CuAu(101) in contact with alumina(01−12) (corundum structure) by r²SCAN+rVV10 -> separation between the metal and substrate slabs 2.25 Å